Al2Ni2Zn [P-3m1] by DFT-r2SCAN -> ε_2^inter(3 eV) 9.6, ε_2^inter(5 eV) 8.5